Simulation summary

According to PBEsol, B hopping between interstitial positions in bixbyite yttrium sesquioxide (path: the lowest for long-range travel, charge +3) (remark: not checked against measurements) has a migration barrier of 2.02 eV.
According to HSE06 on r2SCAN geometries, a Zn atom (bonded to 4 O at 1.86 to 2.03 Å) in amorphous ternary oxide containing indium and zinc in a mole ratio of 1 to 5 (pristine, quenched model 2) (remark: such values missed their lab check; a learned potential made the glass; the sign means little, as η is near 1) has a quadrupole coupling C_Q of ⁶⁷Zn of -19.6 MHz.